Computed values

Q: What does RPBE//r2SCAN+rVV10 give for the etch step *AlF2 + HF(g) → *AlF2-F + H (on 1 O) (HF splitting its H-F bond) on fluorinated α-Al2O3(0001), with 5.1 terminal F and 5.1 bridging F per nm² (simulation cell of 1.37 nm²) (remark: not checked against measurements; other bonds change too; the product isn't quite the equation's)?
A: The product energy relative to the separated reactants is 0.07 eV.

Q: What does transition-state theory on r2SCAN+rVV10 give for the reaction O-[C3H9Si]* + MoO2Cl2 → O-MoOCl2(O[C3H9Si])* at a full inhibitor layer of (dimethylamino)trimethylsilane (bound by SiMe3(NMe2) + H* → SiC3H9* + C2H7N; 3.4 per nm²) on Si(100)-(2×1) surface with one OH and one H per dimer and all OH groups aligned on one side of the row (10 Pa gas pressure, 1.18 nm² cell) (remark: not checked against measurements; with estimated vibrations)?
A: The Arrhenius activation energy for reaction from the adsorbed state (400 °C) is 2.27 eV, the log10 of the forward prefactor in s⁻¹ at 400 °C, with the adsorbed state as the initial state is 11.8, the log10[k(400 °C)/s⁻¹] for the adsorbed precursor state reacting is -5.2, the log10(k_−1/s⁻¹) for the reverse step at 400 °C is 1.2 and the log10 of the site-normalized forward reaction rate in s⁻¹ at 400 °C, treating the reaction as irreversible is -16.0.